Task: estimate the HSE06 result for an O vacancy with added H and F near the interface of Al2O3 on GaN(0001) (0.8 Å into the amorphous Al2O3 from interface 1, the Ga face, (0001), of GaN against Al2O3) (remark: one site in one model; this method missed its lab check).
Answer: isotropic Ga-69 hyperfine coupling of the atom with the most spin (charge state +1) 3450.1 MHz

Q: What does HSE06 give for a single nitrogen vacancy near the interface of fully strained Al0.5Ga0.5N on (0001)-oriented GaN (1.6 Å into the GaN from interface 1 (Ga-face (0001) GaN against Al0.5Ga0.5N), site bonded to 4 Ga) (remark: one site in one model; this method missed its lab check)?
A: The isotropic Ga-69 hyperfine coupling of the atom with the most spin (charge state +2) is 74.2 MHz.

Task: estimate the HSE06 result for an O vacancy near the amorphous SiO2/β-Ga2O3(010) interface (2.4 Å from interface 1 on the β-Ga2O3 side, 4-fold Ga-coordinated site) (remark: one site in one model; this method missed its lab check).
Answer: isotropic Ga-69 hyperfine coupling of the atom with the most spin (charge state +1) 2563.5 MHz

Q: What does HSE06 give for near-interfacial oxygen vacancy in the HfO2/GaAs(110) system (interface 1 (HfO2 on the upper (110) face of GaAs), 0.0 Å into GaAs, bonded to 1 Ga + 1 Hf) (remark: one site in one model; this method missed its lab check)?
A: The isotropic Ga-69 hyperfine coupling of the atom with the most spin (charge state -1) is -319.3 MHz.